{"formula": "HfZrO4", "sg": "Pc", "case": "Al on Zr's site next to N on O's site, an ordered alloy, in its lowest form at each charge", "xc": "r²SCAN", "remark": "not checked against measurements", "defect relaxation volume in charge state -1 at EF = E_VBM [Å³]": -1.3, "relaxation volume ΔV_rel of the -1 charge state, Fermi energy at the conduction band edge [Å³]": -3.4}
{"formula": "wurtzite AlN", "sg": "P63mc", "case": "B on Al's site next to Ge on Al's site, in its lowest form at each charge", "xc": "DD-r2SCAN", "remark": "not checked against measurements", "defect relaxation volume in charge state -1 at EF = E_VBM [Å³]": 3.4, "relaxation volume ΔV_rel of the -1 charge state, Fermi energy at the conduction band edge [Å³]": -3.7, "strain derivative of the defect formation energy, dE_f/dε, for biaxial tension in the (001) plane, q = -1, EF at the VBM [meV/%]": -141, "lowest slope of formation energy vs. tensile strain among defect orientations, uniaxial stress along [100], charge -1, Fermi level at the valence band maximum [meV/%]": -116, "upper limit over orientations of the formation energy vs. tensile strain slope, uniaxial stress along [100], charge -1, Fermi energy at the valence band edge [meV/%]": 82}
{"formula": "AuAl2", "sg": "Fm-3m", "case": "C bound to the Au vacancy, C next to 6 Al", "xc": "r²SCAN", "remark": "rough, from a coarse k-mesh", "relaxation volume [Å³]": -17.0}
{"formula": "B2 RuAl", "sg": "Pm-3m", "case": "substitutional Si on the Al site (SiAl)", "xc": "GGA-PBEsol", "remark": "not checked against measurements", "relaxation volume [Å³]": -2.3, "rate of change of formation energy with (001) in-plane biaxial tensile strain [meV/%]": 32, "dE_f/dε (uniaxial stress ∥ [100], tensile ε > 0) [meV/%]": 11}
{"formula": "sinoite (Si2N2O)", "case": "vacancy-vacancy pair (VO–VO), in its lowest form at each charge", "xc": "DD-r2SCAN", "remark": "not checked against measurements", "relaxation volume in charge state 0 [Å³]": -17.9, "rate of change of formation energy with (001) in-plane biaxial tensile strain at charge 0 [meV/%]": 466, "formation energy change per unit tensile strain under [100] uniaxial stress, defect charge 0 [meV/%]": 337}
{"formula": "wurtzite GaN", "sg": "P63mc", "case": "Li interstitial (Li_i), in its lowest form at each charge", "xc": "DD-r2SCAN", "remark": "not checked against measurements", "defect relaxation volume in charge state +1 at EF = E_VBM [Å³]": 4.8, "relaxation volume ΔV_rel of the +1 charge state, Fermi energy at the conduction band edge [Å³]": 10.9, "strain derivative of the defect formation energy, dE_f/dε, for biaxial tension in the (001) plane, q = +1, EF at the VBM [meV/%]": -129, "strain derivative of the defect formation energy under uniaxial tension along [100], charge state +1, Fermi level at the VBM [meV/%]": -43}
{"formula": "theta-TaN", "case": "substitutional Fe on the Ta site (FeTa)", "xc": "GGA-PBEsol", "remark": "not checked against measurements", "relaxation volume [Å³]": -3.2, "site-projected magnetic moment at the solute, μ_solute [Bohr magnetons]": 2.4, "ΔM_tot (defective minus pristine cell) [Bohr magnetons]": 2.7, "rate of change of formation energy with (001) in-plane biaxial tensile strain [meV/%]": 52, "dE_f/dε (uniaxial stress ∥ [100], tensile ε > 0) [meV/%]": 18}
{"formula": "4H-SiC", "sg": "P63mc", "case": "H-Al pair (H_i–Al_Si), in its lowest form at each charge", "xc": "DD-r2SCAN", "remark": "the pair may not be bound; not checked against measurements", "defect relaxation volume in charge state -2 at EF = E_VBM [Å³]": 6.7, "relaxation volume ΔV_rel of the -2 charge state, Fermi energy at the conduction band edge [Å³]": 5.8, "strain derivative of the defect formation energy, dE_f/dε, for biaxial tension in the (001) plane, q = -2, EF at the VBM [meV/%]": -92, "lowest slope of formation energy vs. tensile strain among defect orientations, uniaxial stress along [100], charge -2, Fermi level at the valence band maximum [meV/%]": -42, "upper limit over orientations of the formation energy vs. tensile strain slope, uniaxial stress along [100], charge -2, Fermi energy at the valence band edge [meV/%]": -34}
{"formula": "zircon-type HfSiO4", "case": "B interstitial (B_i), in the lowest form on its migration path", "xc": "HSE", "remark": "a rival form or path lies close; not checked against measurements", "defect relaxation volume in charge state -1 at EF = E_VBM [Å³]": 13.0, "relaxation volume ΔV_rel of the -1 charge state, Fermi energy at the conduction band edge [Å³]": 9.1}
{"formula": "monoclinic HfO2", "sg": "P21/c", "case": "F on O's site next to Si on Hf's site, in its lowest form at each charge", "xc": "HSE", "remark": "not checked against measurements", "relaxation volume in charge state 0 [Å³]": 1.6}
{"formula": "Pd2Si", "sg": "P-62m", "case": "interstitial H, most stable site, H next to 4 Pd", "xc": "r²SCAN", "remark": "rough, from a coarse k-mesh", "relaxation volume [Å³]": 4.5}
{"formula": "zincblende Si0.5Ge0.5", "case": "Au interstitial (Au_i), an ordered alloy, in the lowest form on its migration path", "xc": "HSE", "remark": "a rival form or path lies close; not checked against measurements", "defect relaxation volume in charge state +1 at EF = E_VBM [Å³]": 20.3, "relaxation volume ΔV_rel of the +1 charge state, Fermi energy at the conduction band edge [Å³]": 17.5}